DFT-LDA run on rhombohedral PbCdSeTe in No. 160, under uniaxial strain of -3% in the [11-20] direction finished: V/N = 26.5 Å3/atom
PET-MAD-S 1.6 (machine-learned potential) run on orthorhombic Li₄ZrS₃O in No. 36, under uniaxial strain of +1.6% in the [100] direction finished: V/N = 17.7 Å3/atom